Computed values

clinopyroxene MgGeO3 (C2/c), N on O's site, site 8f at 0.14 0.43 0.6, in the growth that favours it most | r²SCAN with HSE06 band edges | formation energy (E$_F$ = E$_g$/2): 2.50 eV
Li$_3$SbO$_4$ (P2/c), H interstitial defect (H$_{\mathrm{i}}$), at the chemical potential limit most favorable to the defect | r²SCAN with HSE06 band edges | formation energy (E$_F$ = E$_g$/2): 0.45 eV
GeSb$_2$Te$_4$ (R3m), Te on the Ge site (TeGe), at the chemical potential limit most favorable to the defect | r²SCAN+rVV10 with HSE06 band edges (remark: further charges may be stable) | formation energy (E$_F$ = E$_g$/2): 1.26 eV
Zn$_2$Sn$_2$AsP$_3$ (C2), P monovacancy (VP), growth environment most conducive to this defect, lattice site 4c (0.25, 0.26, 0.77) | r²SCAN with HSE06 band edges (remark: further charges may be stable) | formation energy (E$_F$ = E$_g$/2): 1.35 eV
yttrium aluminum nitride (YAl$_7$N$_8$) (Cm), Y monovacancy (VY), at the chemical potential limit most favorable to the defect | r²SCAN with HSE06 band edges | formation energy (E$_F$ = E$_g$/2): 4.50 eV
GaAl2N3 (Cc), interstitial Al, in the growth that favours it most | r²SCAN with HSE06 band edges | formation energy (E$_F$ = E$_g$/2): 5.67 eV
Ti3O3N2 (Cm), O vacancy, site 2a at 0.91 0 0.56, in equilibrium with the phases into which the crystal would decompose | r²SCAN with HSE06 band edges (remark: further charges may be stable) | formation energy (E$_F$ = E$_g$/2): 0.39 eV
KTaP$_2$O$_6$(P$_2$O$_7$) (P2$_1$2$_1$2$_1$), Cl on the O site (ClO), 4a site (0.1, 0.4, 0.92), most favorable growth conditions for the defect | r²SCAN with HSE06 band edges (remark: further charges may be stable) | formation energy (E$_F$ = E$_g$/2): -0.36 eV
RbNdMo2O8 (Pbcn), Nd on Rb's site, in the growth that favours it most | r²SCAN with HSE06 band edges | formation energy (E$_F$ = E$_g$/2): -1.09 eV
copper niobium oxide (CuNbO$_3$) (C2/m), H interstitial defect (H$_{\mathrm{i}}$), at the chemical potential limit most favorable to the defect | r²SCAN with HSE06 band edges | formation energy (E$_F$ = E$_g$/2): 0.59 eV
Ba2OTe (P4/nmm), interstitial Te, in the growth that favours it most | r²SCAN+rVV10 with HSE06 band edges | formation energy (E$_F$ = E$_g$/2): 2.46 eV
strontium bismuth oxide (Sr$_4$Bi$_2$O$_9$) (P2$_1$/c), La on the Sr site (LaSr), defect on 4e at 0.16, 0.0, 0.67, at the chemical potentials of the phases the host would decompose to | r²SCAN with HSE06 band edges (remark: further charges may be stable) | formation energy (E$_F$ = E$_g$/2): -0.81 eV